| Compound | Space group | Method | Remark | Mixing energy relative to RbAlS2 and RbAlSe2 in the Ama2 structure [meV atom⁻¹] |
|---|---|---|---|---|
| Rb2Al2Se3S | Pm | PET-MAD-S 1.6 (machine-learned potential) | - | -2.553 |
| Rb2Al2SeS3 | Pm | AM05 | doubtful: it includes the strain energy of another functional's geometry | -1.643 |